Simulation summary

| Formula | Space group | Case | Theory | Remark | Result |
|---|---|---|---|---|---|
| an O vacancy holding one H in amorphous In2O3 | - | mean over sites, Fermi level at the conduction band minimum, against ½O2 and ½H2 | HSE06 (relaxed in HSE06) | a learned potential made the glass; not checked against measurements | formation energy (charge +1) 2.44 eV |
| gas-phase abstraction Ta((CH3)3CN)(N(CH3)2)3 + H → Ta((CH3)3CN)(CH3NCH2)(N(CH3)2)2 + H2 | - | - | PBE0-D3(BJ)//ωB97X-D3(BJ) | the same calculation in ωB97M-V missed its lab check on transition metals' reaction enthalpies | reaction enthalpy at 298 K -54.7 kJ/mol |
| Br in place of one Ni atom 3.8 Å below the Si-terminated NiSi2(111) surface | - | Br relaxes off the site | BEEF-vdW on rescaled rev-vdW-DF2 geometries | the same calculation in rev-vdW-DF2 missed its lab check on pure metals | substitution energy (Br taken from gaseous HBr minus ½ H2, Ni returned to ferromagnetic solid Ni) 6.11 eV |
| gaseous Cu(OiPr)⁻ | - | doublet, anion of: isopropoxocopper | ωB97X-D3(BJ) | - | Hirshfeld charge on the Cu atom -0.33 e; Hirshfeld charge on the isopropoxo ligand -0.67 e; Hirshfeld spin population on the Cu atom 0.91; Hirshfeld spin population on the isopropoxo ligand 0.09 |
| dissociative electron ionisation of an isolated WF(NH2) molecule into W(NH2)⁺, atomic fluorine and 2 outgoing electrons | - | - | CCSD(T)//ωB97X-D3(BJ) | not checked against measurements; a ground state's spin is unsure | thermochemical threshold energy at 0 K 12.88 eV |
| CH3N(CH3)CH2CH2NCH3(a) → CH3N(CH3)CH2CHNCH3(a) + H(a) on the Si-terminated (111) face of CoSi2 | - | - | r²SCAN+rVV10//rev-vdW-DF2 | not checked against measurements | reaction energy (each species adsorbed separately) 0.09 eV |
| P42/nmc tetragonal HfO2 containing 6.25% indium and 6.25% niobium on the metal sites | - | fully relaxed Hf28In2Nb2O64 supercell, one special quasi-random structure | r²SCAN+rVV10 | the tetragonal cell is distorted, and is tetragonal only on average | mean Born effective charge of In 3.58 e; mean Born effective charge of Hf 5.26 e; mean Born effective charge of Nb 6.06 e; mean Born effective charge of O -2.60 e |
| β-silicon nitride | P63/m | Mg-on-Si substitution (Mg_Si), charge -2, Cs symmetry, local vibrational mode: the highest of 3, mostly of atoms other than the defect's Mg | r²SCAN | - | share of the mode's kinetic energy (on an N 1.94 Å from the defect's Mg, the higher in share of 2 such) 0.41; share of the mode's kinetic energy (on an N 1.94 Å from the defect's Mg, the lower in share of 2 such) 0.32 |
| superlattice built from repeated rutile TiO2/ZrO2 (001) bilayers | - | 1 and 1 cation planes in turn, stress-free, space group Cmc21, the ideal rutile cell's axes a ≤ b | LDA | the same calculation in PBEsol on the r2SCAN+rVV10 structure missed its lab check | optical permittivity along a 5.82; optical permittivity along b 5.82; optical permittivity along c 6.21 |
| amorphous oxide with a metal composition of In:Ga:Zn = 2:3:1 | - | In atom (bonded to 5 O; 2.82 Å from the defect) at interstitial H (charge +1; as a hydroxyl; nearest metals Ga at 2.4 Å, Zn at 2.8 Å, In at 2.8 Å, In at 3.4 Å and In at 3.5 Å) | HSE06 on r²SCAN geometries | such values missed their lab check, which had only other elements; a learned potential made the glass | quadrupole coupling C_Q of ¹¹⁵In 186 MHz |
| a-SiO2 with an OH site density of 4.1 sites/nm² | - | bis(ethylbenzene)molybdenum adsorbed on a full inhibitor layer of butylphosphonic acid (bound by BuPO3H2 + OH* → PC4H10O3* + H2O; 3.4 per nm²), less one molecule per cell,, surface cell area 1.45 nm² | transition-state theory on rev-vdW-DF2//r²SCAN+rVV10 | not checked against measurements; a better pose may have been missed; one patch of a glass that a learned potential made; the slab has a lower form; with estimated vibrations | Arrhenius activation energy of molecular desorption (250 °C) 0.72 eV; log10 of the rate constant of molecular desorption in s⁻¹ (150 °C) 9.8; log10 of the rate constant of molecular desorption in s⁻¹ (250 °C) 11.5; log10 of the rate constant of molecular desorption in s⁻¹ (350 °C) 12.6 |
| sublimation Zn2(C10H12NO)2(Et)2(s) → Zn2(C10H12NO)2(Et)2(g) (C10H12NO has SMILES CC(C)N=c1cccccc1[O-]) | - | molecular crystal, space group P-1, Z = 1 in the primitive cell | r²SCAN-D4//rev-vdW-DF2 | the same calculation in rev-vdW-DF2 missed its lab check on differences between like compounds | static sublimation energy (no vibrations) 170.4 kJ/mol; sublimation enthalpy at 298 K (estimated as the static energy minus 2RT) 165.4 kJ/mol; D4 dispersion part of the static sublimation energy 107.8 kJ/mol |
| diamond cubic Si | Fd-3m | interstitial Li next to interstitial O, charge +1, atom: O with 2 Si at 1.65 Å and 1 Li at 1.87 Å, part of the defect | PBEsol ΔSCF on r²SCAN geometries | such values missed their lab check; one k-point can split like atoms by about 0.3 eV | core-level O 1s binding-energy shift (relative to interstitial O at charge 0) 0.79 eV |
| interstitial H at the interfaces of SiO2 with both polar surfaces of 4H-SiC | - | 7.0 Å into the 4H-SiC from interface 2, the C face, (000-1), of 4H-SiC against SiO2, bonded to 1 C + 1 Si at charge +1, bonded to 4 Si at charge -1 | HSE06 | one site in one model; this method missed its lab check; includes rebonding | mass-weighted displacement ΔQ between the charge states (+1/-1) 3.5 amu^½ Å |
| Si(001)-(2×1):H surface, apart from the reacting sites | - | reaction SiH3CH3(g) → SiH2CH3* + H* (dissociative adsorption; SiH2CH3 goes to the Ge atom and H to the Si atom) at the two atoms of one dimer (bare Si and bare Ge), 2.36 nm² supercell | ωB97M-V//r²SCAN+rVV10 | not checked against measurements | adsorption energy before reaction (negative if bound) -0.60 eV; reaction energy (from the separated reactants to the product) -2.30 eV |
| the gas-phase dissociative ionization e⁻ + TiF(NH2) → TiF + NH2⁺ + 2 e⁻ | - | - | ωB97M-V//ωB97X-D3(BJ) | not checked against measurements | thermochemical threshold energy at 0 K 15.11 eV |